First-principles data

## intermetallic TiFe2Co2Au (Imm2), +2% (001) biaxial strain, out-of-plane dimension fixed
PBEsol+DMFT results
maximum dynamically screened moment of a d shell in the paramagnetic state: 1.995 Bohr magnetons
largest instantaneous d-electron local moment: 2.450 Bohr magnetons

## intermetallic PdPtNi2 (P4/mmm), cell parameters taken from FePtNi2
PBEsol+DMFT results
maximum dynamically screened moment of a d shell in the paramagnetic state: 0.354 Bohr magnetons
largest instantaneous d-electron local moment: 1.048 Bohr magnetons
quasiparticle mass enhancement 1/Z: 1.843